Calculated properties

formula; symmetry; system; theory; remark; ionization potential [eV]; measured
Sn4S2TeSe; -; sheet; HSE06; doubtful; 4.36; -
Janus SnSSe; P3m1; 2D sheet, 3 layers; PBE+D3(BJ); doubtful; 6.34; -
Li₂HCl; R-3m; (11-20)-oriented surface, 8.3 Å film; PBE; -; 5.45; -
rutile-type chromium dioxide; -; (001)-oriented surface, 5.8 Å film; PBE; -; 6.40; -
germanium telluride; -; thin (11-20)-oriented layer, about 13 Å thick, with Sn for the outermost Ge; r2SCAN; -; 4.21; -
ordered In₀.₇₅Ga₀.₂₅Te; I-42m; (100)-oriented surface, 4.1 Å film; r2SCAN; -; 5.18; -
layered hexagonal aluminum nitride; -; (10-10)-oriented surface, 8.6 Å film; PBE; -; 4.77; AlN (P63mc): ionisation energy = 9.5 eV (air-exposed epitaxial film, unchanged after sputter and anneal, synchrotron ARUPS)
BiSbSe₃; Pnma; (100)-oriented surface, 5.8 Å film; PBE; -; 5.41; -